First-principles data

* Ti2W2CoPt3Si8 (C2/m): PET-OMat-S (machine-learned potential) (remark: doubtful: the cell and its end members may not have kept one structure) energy of mixing ΔE_mix (reference states: TiWPt2Si4 and TiWCo2Si4, both in space group P2/m) -3.917 meV/atom